[r2SCAN+rVV10] SrSn2As2 (R-3m), (01-15)-oriented surface, SnAs-terminated, with Sr beneath: surface energy = 0.52 J/m2